Calculated properties

ion-pair production in the gas phase (e + SbClBr → SbBr⁺ + Cl⁻ + e) was studied in CCSD(T)//ωB97X-D3(BJ) (remark: not checked against measurements), where its minimum energy thermochemically required for the reaction at 0 K equals 7.81 eV.

Within scalar-relativistic r2SCAN, the As + Rb system (two neutral atoms in free space) (lowest electronic state found, unrestricted calculation) is found to have an expectation value of S² at a separation of 0.3 Å of 2.00, an expectation value of S² at a separation of 0.35 Å of 2.00, an expectation value of S² at a separation of 0.4 Å of 2.01, an expectation value of S² at a separation of 0.45 Å of 2.01, an expectation value of S² at a separation of 0.5 Å of 2.01 and an expectation value of S² at a separation of 0.6 Å of 6.01.